DFT results

compound	system	method	remark	lower limit of log10 of the uptake rate on Ru(0001) over that on hydroxylated cristobalite (250 °C)	lower limit of log10 of the uptake rate on Ru(0001) over that on hydroxylated cristobalite (350 °C)	upper limit of log10 of the uptake rate on Ru(0001) over that on hydroxylated cristobalite (250 °C)	upper limit of log10 of the uptake rate on Ru(0001) over that on hydroxylated cristobalite (350 °C)
bare Ru(0001) versus α-cristobalite SiO2(101) with 4.9 single silanols per nm²	initial uptake of tricarbonyl(trimethylenemethane)ruthenium with no inhibitor, precursor pressure at the surface 10 Pa	transition-state theory on optB88-vdW//r²SCAN+rVV10 (no better than guessing on published processes)	r2SCAN+rVV10 missed its lab check on sticking probabilities; first steps on ideal surfaces, not a film's selectivity; the limits are for a further step that takes 1 s or no time; this approach missed its lab check on selectivity; uptake on Ru(0001) may be too high; uptake on hydroxylated cristobalite may be too low	9.2	8.5	11.1	11.9